AlCuScLi (space group F-43m), with the lattice vectors of LiScAuAl
functional: hybrid DFT (HSE06)
calculated band gap: 0.00 eV

In5P2As2Sb (space group Cm), +0.8% [100] uniaxial strain
functional: HISS+SOC
calculated band gap: 0.75 eV

Ti2Sn2Te3SSe4 (space group P1)
functional: r2SCANh
calculated band gap: 0.92 eV

SnTi (space group P6_3/mmc)
functional: TM
calculated band gap: 0.00 eV

Au2SbTe (space group P-6m2)
functional: r2SCAN+SOC
calculated band gap: 0.00 eV

ZnRh2Ti (space group P4/mmm)
functional: hybrid DFT (HSE06)
calculated band gap: 0.00 eV

TiNbVBi (space group I4/mmm)
functional: optB88-vdW
calculated band gap: 0.00 eV

SnAg2SrSi (space group I4mm)
functional: hybrid DFT (HSE06)
calculated band gap: 0.00 eV

rutile titania, [110]–[001] shear strain: +3.6%
functional: hybrid DFT (HSE06)
calculated band gap: 3.38 eV
experimental value: unstrained TiO2 (rutile, P42/mnm): band gap 3.0 eV

L-Mg2NF
functional: DFT-LDA
calculated band gap: 2.22 eV

TlYGeI6 (space group P312)
functional: SOGGA11-X
calculated band gap: 5.00 eV

zinc-blende cadmium selenide, +3% [110] uniaxial strain
functional: hybrid DFT (HSE06)
calculated band gap: 1.38 eV
experimental value: unstrained CdSe (zinc blende, F-43m): band gap 1.71 eV

Cs2SbOF5 (space group I4mm)
functional: GW (G₀W₀@HSE06)
calculated band gap: 7.21 eV

RhIrCa2N2 (space group Pmmm)
functional: hybrid DFT (HSE06)
calculated band gap: 0.00 eV

AlIn2Sc4N7 (space group R3m)
functional: HISS
calculated band gap: 2.68 eV

mercury(II) molybdate (HgMoO4) (space group C2/c), +2.4% [100] uniaxial strain
functional: r2SCAN0
calculated band gap: 4.41 eV

TiSnF6 (space group Fm-3m), with the lattice vectors of SnHfF6
functional: DFT (PBEsol)
calculated band gap: 3.27 eV

Si3GeSn2 (space group Imm2)
functional: WC
calculated band gap: 0.00 eV

PTO (PbTiO3) (space group Imma)
functional: SCAN+rVV10
calculated band gap: 1.90 eV

InAlPSb (space group R3m)
functional: HISS
calculated band gap: 0.70 eV

SnGeSTe (space group R3m), under biaxial strain of +2.4% in the (0001) plane
functional: DFT (PBEsol)
calculated band gap: 0.15 eV

AlNiRuTi (space group P4mm)
functional: TPSS
calculated band gap: 0.00 eV

Ga2In3P2Sb3 (space group R3m), +1% [0001] uniaxial strain, lateral dimensions fixed
functional: hybrid DFT (HSE06)
calculated band gap: 0.00 eV

beta-gallium(III) oxide (space group C2/m), -2% [010] uniaxial strain
functional: WC
calculated band gap: 2.04 eV
experimental value: unstrained Ga2O3 (C2/m): band gap 4.85 eV (300 K)